Simulation summary

HSE06 ΔSCF on r2SCAN+rVV10 geometries gives a C atom (bonded to O and 2 C; one of 2 alike) of intact adsorbed acetylacetone (enol) on hydroxylated m-HfO₂(001) at a bridging OH coverage of 7.6 nm⁻² (0.95 nm⁻² coverage) (remark: not checked against measurements; at best metastable, as a reacted form is lower; less sure, as electrons probably drifted into a level that the hole pulls down) a C 1s XPS binding-energy shift w.r.t. C bonded to O and 2 C in gas-phase 2,4-pentanedione (Hacac), bond lengths C-O 1.25 Å and C-C 1.43 to 1.50 Å of -0.27 eV. rev-vdW-DF2 gives an ordered monolayer of the carboxylic acid C5H10O2 (R-COOH → RCOO* + ½ H2, R = butyl) on pristine (111) facet of Ni (4.81 molecules per square nanometre, with 1 in the computational cell) (remark: this kind of calculation missed its lab check; such tilts were far too large) an angle between the chain axis and the surface normal of 37 degrees. HISS gives F on O's site in amorphous In-Ga oxide (In:Ga = 1:2) (at an O site originally bonded to Ga at 1.81 Å, Ga at 1.86 Å, In at 2.06 Å) (remark: a learned potential made the glass; not checked against measurements; one site in one model) a Fermi level, counted upwards from the conduction band minimum, at which the ion takes two electrons and parts into a neutral O vacancy and a distant ion (charge +1) of 0.04 eV. r²SCAN predicts that Ar trapped at a vacancy of Al in cubic platinum dialuminide (PtAl₂) (space group Fm-3m, #225) (Ar coordinated by 4 Pt and 6 Al, vacancy formation energy included, Ar referenced to Ar gas and removed Al to elemental Al) (remark: not checked against measurements) has a dissolution energy neglecting zero-point vibrations of 5.99 eV and a heat of solution with zero-point correction of 6.02 eV. rev-vdW-DF2 gives solid Zn(tmeda)(C8H4F3O2S)2 (C8H4F3O2S has SMILES O=C(C=C([O-])C(F)(F)F)c1cccs1) (molecular solid crystallizing in P21/c, primitive cell containing 4 formula units) (remark: this method missed its lab check on differences between like compounds; melting and decomposition are ignored; this method overstates metal-organics' vapor pressures, on average over tenfold; a very soft mode may overstate the entropy and pressure; this functional's sublimation energies depend on the pseudopotentials) a log10 vapour pressure (Pa) at 150 °C of 0.5. LAK on r2SCAN geometries predicts that an O atom (bonded to 1 Ga and 2 Zn; 3.16 Å from the defect) at interstitial H (charge +1; as a hydroxyl; nearest metals Zn at 2.2 Å, Ga at 2.5 Å, Zn at 2.5 Å, Zn at 2.9 Å and Ga at 3.0 Å) in amorphous Ga-Zn-O with Ga:Zn = 1:2 (remark: such values missed their lab check; a learned potential made the glass) has a ¹⁷O quadrupole coupling constant (C_Q) of 4.03 MHz. r2SCAN+rVV10 gives a shorted capacitor of polar (Pca21) Hf0.5Zr0.5O2 (001) between Mo(110) electrodes (8 cation planes thick, ordered alloy, bcc Mo strained to fit the film, abrupt single-domain model, polarization counted from cubic fluorite, with Ta in place of the metal of the electrode's first plane at its top interface, at the top electrode) (remark: this method missed its lab check; includes any change in the interface's bonding) a ΔφBn on switching P from pointing toward the electrode to pointing away from it of 0.09 eV and a screening length λ_eff of 0.007 angstrom. HSE06 on r2SCAN geometries gives an O atom (bonded to 1 In and 3 Zn; to 1 In and 2 Zn without the defect; 3.95 Å from the defect) at an O vacancy (charge +2; the missing O was bonded to 1 In and 2 Zn; nearest metals Zn at 2.1 Å, Zn at 2.1 Å, In at 2.5 Å, In at 3.4 Å and Zn at 3.5 Å) in amorphous In-Zn-O with In:Zn = 1:1 (remark: such values missed their lab check; a learned potential made the glass) a ¹⁷O quadrupole coupling constant (C_Q) of 2.39 MHz.